Calculated properties

Compound & System & Method & Remark & Electron barrier (interface that the polarization points away from) [eV] & Electron barrier (interface that the polarization points toward) [eV] & Hole barrier (interface that the polarization points away from) [eV] & Hole barrier (interface that the polarization points toward) [eV] \\
\hline
w-Al0.67Sc0.33N(0001) capacitor (Pt(111) electrodes, shorted, V = 0) & thickness 8 cation planes, zigzag-ordered alloy, fcc Pt electrode strained to the film, abrupt single-domain model, top-interface electrode layer adjacent to the film made entirely of Nb, polarization oriented away from the top interface & LDA on r²SCAN+rVV10 geometries & the same calculation in HSE06 missed its lab check; an electrode reconstructed & 0.58 & 1.89 & 2.28 & 0.98 \\
orthorhombic (Pca2_1) ZrO2(001) ferroelectric capacitor with Au(111) electrodes at zero bias & 8-cation-layer monodomain film, abrupt interfaces, face-centered cubic gold strained to match, cubic fluorite as the polarization reference & RPBE on r²SCAN+rVV10 geometries & the same calculation in HSE06 missed its lab check; an electrode reconstructed & 2.40 & 2.57 & 1.61 & 1.44 \\
orthorhombic (Pca2_1) Hf0.5Zr0.5O2(111) ferroelectric capacitor with Ru(0001) electrodes at zero bias & 6 cation planes thick, ordered alloy, hcp Ru strained to fit the film, single domain, polarization counted from cubic fluorite, with Ga in place of all the outermost cations and 1/2 O removed for each outermost cation at its top interface, polarized toward the top interface & r²SCAN+rVV10 & the same calculation in HSE06 missed its lab check; an interface reacted & 1.85 & 2.70 & 2.73 & 1.88 \\
shorted capacitor of tetragonal (P4mm) BaTiO3 (001) on SrO-ended SrRuO3(001) and under Al(001) & 17 cation planes, TiO2-terminated, cubic perovskite SrRuO3 and fcc Al electrodes strained to the film, abrupt single-domain model, P down after spontaneous switching from P up & TASK on r²SCAN+rVV10 geometries & the same calculation in HSE06 missed its lab check; an electrode reconstructed; carriers spilled into the film in r2SCAN+rVV10, so barriers and fields reflect a pinned band edge, not the interface & -0.32 & 0.15 & 2.94 & 2.48 \\